Formula, Space group, Theory, ρ [g/cc], Mean nearest-neighbor separation [Å], Lattice parameter along the a axis [Å], c-axis length [Å], Average S-site bond length (4 nearest neighbors) [Å]
SrAgSCl, P4/nmm, r²SCAN, 4.734, 2.797, 4.440, 9.357, 2.701